Computed values

Ge2SnSiO8 (No. 6), +1% biaxial strain in the (001) plane by HSE06@PBE -> calculated energy band gap 3.4 eV
ReTiMo2Te8 (Pmm2), +1.12% shear strain between [100] and [010] by DFT-PBEsol -> electronic density of states near the Fermi level (within about 0.4 eV) 0.584 states/eV per atom
PtCo3Si4 (No. 146), +3.38% shear strain between [11-20] and [0001] by DFT-PBE -> calculated energy band gap 0.0 eV
CdZn2Sc2O6 (R3m) by DFT-PBE -> calculated energy band gap 1.5 eV